Simulation summary

(MgxPd1−x)2Si (x = 0.9285) (Fm-3m), chemically disordered alloy | r2SCAN | atomic volume: 20.7 Å3/atom